gas-phase reaction Y(C5Me5)3 → Y(C5Me5)2 + C5Me5; PBE0-D3(BJ); minimum Y-C distance to the leaving ligand in the reactant 2.738 Å; upper end of the range of Y–C distances to the leaving ligand in the optimized reactant structure 2.807 Å; total Mayer-Wiberg bond order to the leaving ligand 0.94; QTAIM charge of the leaving ligand in the reactant -0.64 e; vertical bond dissociation energy, electronic energy only 387 kJ mol⁻¹